Computed values

Compound; Space group; Functional; ΔE_mix vs. Cm Ga₂Al₂NP₃ and Cm Ga₂Al₂NAs₃ [meV/atom]
Ga₂Al₂NAsP₂; Cm; GFN1-xTB (tight binding); -24.79